According to HSE06 on r2SCAN+rVV10 geometries, wz-AlN:Be,Sn with 25% Be and 25% Sn as percentages of all cation sites (zero external stress, single Al$_{24}$Be$_{12}$Sn$_{12}$N$_{48}$ SQS cell, lowest-lying free (unconstrained) switching path found, 48-f.u. cell) (remark: not checked against measurements) has an energy barrier to polarisation reversal, ΔE$_b$ of 71.1 meV per formula unit.
According to r2SCAN+rVV10, wurtzite GaN with Sr on 25% of the cation sites and Si on 25% of the cation sites (stress-free, one quasi-random Ga24Sr12Si12N48 cell, uniform polarization reversal through the layered hexagonal structure) (remark: not checked against measurements) has an energy barrier to polarisation reversal, ΔE$_b$ of 362.6 meV per formula unit, an energy of the switched state referenced to the as-built state, dopants staying on the same sites of 20.7 meV per formula unit and a P$_s$ along c (ΔP/2) of 120.0 μC/cm².
At the GGA-PBEsol level, wz-GaN:Li,Hf with 4.17% Li and 8.33% Hf as percentages of all cation sites (zero external stress, single Ga$_{42}$Hf$_4$Li$_2$N$_{48}$ SQS cell, concerted ferroelectric switching via layered hexagonal geometry) (remark: not checked against measurements) shows an energy barrier to polarisation reversal, ΔE$_b$ of 346.9 meV per formula unit, an energy of the switched state referenced to the as-built state, dopants staying on the same sites of -0.3 meV per formula unit and a P$_s$ along c (ΔP/2) of 129.3 μC/cm².
At the DFT-LDA level, wz-AlN:B,La with 8.33% B and 8.33% La as percentages of all cation sites (zero external stress, single Al$_{40}$B$_4$La$_4$N$_{48}$ SQS cell, lowest-lying free (unconstrained) switching path found, 48-f.u. cell) (remark: not checked against measurements) shows an energy barrier to polarisation reversal, ΔE$_b$ of 53.7 meV per formula unit.
According to HSE06 on r2SCAN+rVV10 geometries, wurtzite GaN with Be on 8.33% of the cation sites and Si on 8.33% of the cation sites (stress-free, one quasi-random Ga40Be4Si4N48 cell, uniform polarization reversal through the layered hexagonal structure) (remark: not checked against measurements) has an energy barrier to polarisation reversal, ΔE$_b$ of 457.7 meV per formula unit.
At the GGA-PBEsol level, ZrO$_2$:(Ta,N) in the polar Pca2₁ phase, 6.25% cation-site Ta and 3.12% anion-site N (zero stress, single Zr$_{30}$Ta$_2$O$_{62}$N$_2$ SQS, homogeneous polarization switching via the tetragonal phase) (remark: not checked against measurements) shows an energy barrier to polarisation reversal, ΔE$_b$ of 42.7 meV per formula unit, an energy of the switched state referenced to the as-built state, dopants staying on the same sites of 0.5 meV per formula unit and a P$_s$ along c (ΔP/2) of 54.2 μC/cm².
According to GGA-PBEsol, HfO$_2$ in the polar orthorhombic phase (space group Pca2_1, No. 29) with uncompensated V_O on 3.12% of O sites ((111) film at +2% biaxial strain (Hf$_{32}$O$_{62}$ cell), homogeneous reversal with exchange of polar and spacer layer roles) (remark: not checked against measurements; another path to the same state is lower) has an energy barrier to polarisation reversal, ΔE$_b$ of 79.9 meV per formula unit.
According to r2SCAN+rVV10, wz-AlN:Zn,Sn with 25% Zn and 25% Sn as percentages of all cation sites (zero external stress, single Al$_{24}$Zn$_{12}$Sn$_{12}$N$_{48}$ SQS cell, lowest-lying free (unconstrained) switching path found, 48-f.u. cell) (remark: not checked against measurements) has an energy barrier to polarisation reversal, ΔE$_b$ of 90.5 meV per formula unit.